DFT results

Formula & Symmetry & Case & Functional & Remark & Result \\
\hline
amorphous In-Ga-Zn oxide (In:Ga:Zn = 4:1:1) & - & O atom (bonded to 3 In and 1 Zn; 2.82 Å from the defect) at an O vacancy holding two H (charge 0; as two H on metals; the missing O was bonded to 2 In, 1 Ga and 1 Zn; nearest metals Ga at 2.0 Å, In at 2.4 Å, Zn at 2.4 Å, In at 2.5 Å and In at 3.2 Å) & r²SCAN & not checked against measurements; a learned potential made the glass; with the core hole its sign may differ & initial-state O 1s core-level shift (CLS) from the mean O binding energy in the defect-free film 0.25 eV; initial-state O 1s core-level binding energy shift relative to the same atom in the defect-free structure 0.09 eV \\
bare TiN(100) surface & - & RuO4 adsorbed on a full inhibitor layer of 1,3-dimethylimidazol-2-ylidene (bound by IMe → C5H7N2* + ½ H2; 3.4 per nm²), less one molecule per cell,, 1.78 nm² cell & transition-state theory on r2SCAN+rVV10 & not checked against measurements; its electronic state is in doubt; with estimated vibrations & kB T² d ln k_des/dT for molecular desorption at 250 °C 7.38 eV; log10 of the frequency factor for molecular desorption in s⁻¹ at 250 °C 17.8; base-10 logarithm of the rate constant for desorption of the intact molecule in s⁻¹ at 150 °C -70.1; base-10 logarithm of the rate constant for desorption of the intact molecule in s⁻¹ at 250 °C -53.3; base-10 logarithm of the rate constant for desorption of the intact molecule in s⁻¹ at 350 °C -41.9 \\
amorphous SiO₂ with 4.1 OH/nm² & - & reaction O-H* + HfCpCl3 → O-HfCl3* + CpH (HfCpCl3 = trichloro(cyclopentadienyl)hafnium), 1.45 nm² cell, gas at 10 Pa & transition-state theory on r2SCAN+rVV10 & this method missed its lab check on sticking probabilities; includes a surface proton's move; one patch of a glass that a learned potential made; the adsorbed and transition states count from slightly different forms of the surface; the reference surface relaxed to a lower form; the slab has a lower form; with estimated vibrations & lg(r_net / s⁻¹) per site, competing pathways excluded, T = 150 °C -2.3; lg(r_net / s⁻¹) per site, competing pathways excluded, T = 250 °C -2.4; lg(r_net / s⁻¹) per site, competing pathways excluded, T = 350 °C -2.4; lg(r_net / s⁻¹) per site, competing pathways excluded, T = 450 °C -2.4 \\
H₂ surface species on a RuAl(100) slab with aluminum termination & - & - & r2SCAN+rVV10//rev-vdW-DF2 & the same calculation in rev-vdW-DF2 missed its lab check & adsorbate binding energy (negative = attractive) -0.04 eV \\
CH2NH adsorbed on Si-terminated ZrSi2(021) (axes c < a < b) & - & - & rev-vdW-DF2 & this method missed its lab check & adsorbate binding energy (negative = attractive) -1.94 eV; E_form (ref. CH₄(g), NH₃(g), H₂(g)) 0.46 eV \\
wet chemical oxidation of the Ge-Si bond in SiGe (cluster model GeH₂(OH)-SiH₃) by aqueous H₂O₂ & - & 3 further explicit waters, etchant at 1 mol/L, multistep oxidation & PBE0-D3(BJ)/SMD//B3LYP-D4 & this method missed its lab check; ωB97M-V's barriers for Ge and SiGe are far above those from measured etch rates & Gibbs free energy of activation ΔG‡ at 25 °C for the greatest climb from the reactants or any previously reached minimum 88.1 kJ mol⁻¹; log10 of the Eyring rate constant per bond (s⁻¹) at 25 °C and 1 M etchant -2.6 \\
a-InGaZnO₄ at a low density of 5.53 g/cm³ & - & In atom (bonded to 6 O at 2.08 to 2.55 Å), defect-free, quenched sample 8 & r2SCAN with semicore states & such values missed their lab check, which had only other elements; a learned potential made the glass & ¹¹⁵In quadrupolar coupling constant C_Q -199 MHz \\
bare ruthenium(0001) & - & reaction [C2F3O2]* + Ru(tmm)(CO)3 → [C2F3O2]Ru(tmm)(CO)2* + CO (Ru(tmm)(CO)3 = tricarbonyl(trimethylenemethane)ruthenium) at a full inhibitor layer of CF3COOH (bound by CF3COOH → C2O2F3* + ½ H2; 6.3 per nm²), 1.57 nm² cell, gas at 10 Pa & transition-state theory on rev-vdW-DF2//r2SCAN+rVV10 & not checked against measurements; a higher saddle may lie on the way; a spectator ligand has slipped on or left its metal; with estimated vibrations & Ea(from adsorbed state, 250 °C) in the Arrhenius rate law 3.23 eV; decadic logarithm of the rate coefficient in s⁻¹ for reaction out of the adsorbed state at 250 °C -18.6; log10(k_−1/s⁻¹) for the reverse step at 250 °C 7.1; log10 of the reactive uptake coefficient at 250 °C -34.7 \\
rutile GeO₂ & P4₂/mnm & N_O center, charge 0, spin 1/2, about C2v symmetry, nucleus: O with 3 Ge at 1.87 to 1.91 Å, 2.69 Å from the atom with the most spin, mean of 4 alike & HSE & - & ¹⁷O HFC principal value Aii (lowest in magnitude) 0.47 MHz; intermediate-magnitude principal value of the ¹⁷O hyperfine tensor 0.81 MHz; ¹⁷O HFC principal value Aii (greatest in magnitude) -6.42 MHz; core correction A1c to the ¹⁷O Fermi-contact hyperfine coupling 1.50 MHz \\
isolated neutral H–Si diatomic system & - & lowest electronic state found, relative to the separate atoms & scalar-relativistic MP2 & not checked against measurements & pair interaction energy at an interatomic distance of 1.2 Å -1.696 eV \\
bare tungsten(110) & - & MoO2Cl2 adsorbed on a full inhibitor layer of bis(dimethylamino)dimethylsilane (bound by SiMe2(NMe2)2 → SiC4H12N* + C2H6N*; 1.3 per nm²), 1.48 nm² cell & r2SCAN+rVV10 & not checked against measurements & molecular E_ads, negative for exothermic adsorption -3.56 eV \\
zinc-blende SiC & - & Mn incorporated on the C sublattice, q = +2, spin moment 3 μB, Mn relaxed off-site into an interstitial-vacancy-like configuration, defect density 1e20 cm⁻³, without phonon-carrier scattering & HSE06 (partly with r2SCAN force constants) + T-matrix and Boltzmann transport & the same calculation in r2SCAN missed its lab check on dopants that give free carriers; the defect's scattering is probably a little low; leaves out scattering by the defect's spin or reorientation; from a small supercell, whose images affect the defect strongly & average phonon-defect scattering rate at 2 THz due to force-constant changes only 0.52 ns⁻¹; average phonon-defect scattering rate at 3 THz due to force-constant changes only 3.8 ns⁻¹; average phonon-defect scattering rate at 4 THz due to force-constant changes only 26 ns⁻¹; average phonon-defect scattering rate at 6 THz due to force-constant changes only 120 ns⁻¹; average phonon-defect scattering rate at 8 THz due to force-constant changes only 200 ns⁻¹; average phonon-defect scattering rate at 12 THz due to force-constant changes only 150 ns⁻¹ \\
α-Al2O3 & R-3c & Zr on Al's site, charge +1, no free-carrier scattering, 1e20 defects/cm³, averaged over directions & PBEsol (partly with r2SCAN force constants) + T-matrix and Boltzmann transport & the same calculation in r2SCAN missed its lab check on dopants that give free carriers; the defect's scattering is probably a little low & lattice thermal conductivity at 300 K with a boundary scattering length of 20 nm 10.6 W m⁻¹ K⁻¹; lattice thermal conductivity at 300 K with a boundary scattering length of 100 nm 16.0 W m⁻¹ K⁻¹; lattice thermal conductivity at 300 K with a boundary scattering length of 1000 nm 22.4 W m⁻¹ K⁻¹ \\
monoclinic ordered Hf₀.₅Zr₀.₅O₂ & Pc & Ti_Hf center, polar orthorhombic phase, Hf and Zr in alternate (001) planes, charge +2, spin 1, about C1 symmetry & PBEsol on HSE06 geometries & a lower, rearranged state exists & summed spin population Σρ(Hf) -0.01 electrons; summed spin population Σρ(O) 2.09 electrons; summed spin population Σρ(Ti) -0.04 electrons; summed spin population Σρ(Zr) -0.03 electrons \\
hexagonal BN & P6₃/mmc & layered hexagonal structure & r2SCAN+rVV10 & - & unit-cell edge length a 2.499 Å; length of lattice vector c 6.526 Å \\
surface reaction CCHCHCCHCC_ads → CHCCHCC_ads + CHC_ads over Mo(110) & - & - & rev-vdW-DF2 & not checked against measurements & ΔE of reaction with adsorbates at infinite separation -0.62 eV \\
reaction Al(acac)(CH3)2* → Al(acac)(CH3)* + CH3* on Al/Sc-terminated Al3Sc(111) & - & acac: acetylacetonate & harmonic transition-state theory on RPBE//rev-vdW-DF2 & - & log₁₀(k_−1/s⁻¹), reverse step, per site with θ = 1 for each reacting adsorbate, T = 300 °C 5.3; log10 of the reactive sticking probability at 300 °C -18.0 \\
wurtzite AlN with Sc on 41.7% of the cation sites & - & (0001) film at +1% biaxial strain, one quasi-random Al28Sc20N48 cell, uniform polarization reversal through the layered hexagonal structure & r2SCAN+rVV10 & not checked against measurements & polarisation switching barrier 113.5 meV per formula unit; energy offset of the reversed-polarization state from the starting state, without dopant migration -2.4 meV per formula unit \\
pristine GaAs(110) & - & recoil ejection of As from the surface, kick 25° from the outward normal at a random open azimuth to the As atom, which has 3 As-Ga bonds to the surface and is outermost, 1.35 nm² cell at 0 K & r2SCAN molecular dynamics & not checked against measurements & estimated final outward KE of ejected As following a recoil of 9.215 eV 0.51 eV \\
gas-phase conversion of InCl₃ to In(HCOO)Cl₂ via protonolysis by HCOOH with release of HCl & - & - & r2SCAN-D4//ωB97X-D3(BJ) & the same calculation in ωB97M-V missed its lab check on activation energies; the saddle lies below the separated products & Δ‡H at 298 K (singlet PES, referenced to separated reactants) -16.1 kJ mol⁻¹ \\
an isolated pair of neutral S and Hf atoms & - & lowest electronic state found, spin-unrestricted & scalar-relativistic r2SCAN & - & excess of α over β electrons at an interatomic distance of 0.25 Å 0.00; excess of α over β electrons at an interatomic distance of 0.3 Å 0.00; excess of α over β electrons at an interatomic distance of 0.35 Å 0.00; excess of α over β electrons at an interatomic distance of 0.4 Å 0.00; excess of α over β electrons at an interatomic distance of 0.45 Å 2; excess of α over β electrons at an interatomic distance of 0.5 Å 0.00 \\
gaseous Ti(NCO)4 & - & - & PBE0-D3(BJ) & - & Ti-N bond distance, center to ligand 1.866 Å; IAO charge on the central Ti 1.48 e; net Bader charge on the Ti center 2.31 e \\
amorphous InGaZnO_x (In/Ga/Zn molar ratio 2/2/1) & - & O atom (bonded to 1 In and 2 Ga at 1.88 to 2.13 Å), defect-free, quenched sample 1 & LAK on r2SCAN geometries & such values missed their lab check; a learned potential made the glass & oxygen-17 quadrupolar coupling C_Q 4.76 MHz \\
gas-phase ligand exchange MoO2(acac)2 + Si2H6 → MoH(O)2(acac) + CH3C(O)CHC(CH3)OSiH2SiH3 & - & acac: acetylacetonate & ωB97X-D3(BJ) & - & distance between the newly bonded Mo and H atoms in the first product 1.70 Å; Mayer bond order of the new Mo-H bond in the first product 0.92; Hirshfeld stockholder charge on the first product's molybdenum atom 0.86 e; length of the newly formed Si–O bond in the second product 1.70 Å; Mayer bond order of the second product's new silicon–oxygen bond 1.09; partial atomic charge (Hirshfeld) of the reaction-center Si in product 2 0.28 e \\
diamond (C) & - & V_C-N_C, charge -1, spin 1, about C3v symmetry, nucleus: C with 4 C at 1.53 to 1.55 Å, 2.44 Å from the atom with the most spin, mean of 3 alike & r2SCAN on HSE06 geometries & - & net spin within the atom's Voronoi cell 0.028 electrons \\
the reaction Al(CH3)2I* → Al(CH3)2* + I* on Al-terminated Al3Ti(110) & - & - & optB88-vdW//rev-vdW-DF2 & the same calculation in rev-vdW-DF2 missed its lab check; no saddle, as the path falls straight to the products; further bonds break past the saddle; the top lies below the separated reactants or products & maximum energy along the proposed reaction path, relative to the gas-phase reactant -1.31 eV \\
Ti on Mo's site beside a vacancy of Te in free-standing monolayer 2H-MoTe2 & - & - & rev-vdW-DF2 & not checked against measurements & pairing energy (positive means attraction) for neutral defects 0.26 eV \\
isolated neutral Cr–Ni diatomic system & - & lowest electronic state found, classical scattering by the repulsive part of the potential, Ni striking Cr at rest, by laboratory energy & scalar-relativistic r2SCAN & not checked against measurements & nuclear stopping cross section per target atom at a projectile energy of 213 eV 322 eV Å²; nuclear stopping cross section per target atom at a projectile energy of 639 eV 600 eV Å²; nuclear stopping cross section per target atom at a projectile energy of 2129 eV 1090 eV Å²; nuclear stopping cross section per target atom at a projectile energy of 6386 eV 1720 eV Å² \\
single Mg atom on free-standing ML 1T-TiS₂ with a top-bottom S vacancy pair at the shortest possible separation & - & - & rev-vdW-DF2 on r2SCAN+rVV10 geometries & not checked against measurements; the empty opening is metastable; assumes that the spin changes freely & ΔE‡ for passage through the sheet, relative to the landing site 1.09 eV \\
B19 Mg₀.₅Cd₀.₅ & - & r2SCAN structure, axes b < a < c & PBEsol + Boltzmann transport with a constant mean free path & the same calculation in r2SCAN missed its lab check & Hall carrier concentration nH at 295 K (from the magnitude of the mean RH) 4.73 ×10²² cm⁻³; Hall mobility at 295 K divided by the mean free path in nm 1.11 cm2/V·s \\
gas-phase cleavage of the parent ion SiOF⁺ into the fragment ion SiO⁺ and atomic F & - & - & ωB97M-V//ωB97X-D3(BJ) & not checked against measurements & energy of dissociation at 0 K 4.91 eV \\
bare Si(001)-2×1 surface & - & reaction P (adatom) + Si (top layer) → P (top layer) + Si (adatom) (incorporation of an adatom), 2.36 nm² cell & RPBE//r2SCAN+rVV10 & not checked against measurements & E_inc (negative = favorable) -0.34 eV \\